DFT results

formula	symmetry	system	functional	result
IrPt3Ni3 intermetallic	R-3	(0001)-oriented surface, 8.6 Å film	PBEsol	electron work function 5.5 eV
ordered Cd0.25Hg0.25Zn0.5Se	Pm	-	PBEsol	V/N 25 Å³/atom